Computed values

## the Σ75 (7-51)[11-2] symmetric tilt grain boundary in rock-salt HfN
PBEsol + Landauer transport results
remark: the same calculation in r2SCAN missed its lab check on pure metals' clean boundaries
AR: 1.21 fΩ m²
average reflection probability R: 58.3 %
Landauer conductance per unit area: 0.4826 ×10¹⁵ S/m²

## hcp Hf (314̄1) twin boundary
r2SCAN + Landauer transport results
remark: this method missed its lab check
AR: 3.22 fΩ m²
average reflection probability R: 62.4 %
Landauer conductance per unit area: 0.1936 ×10¹⁵ S/m²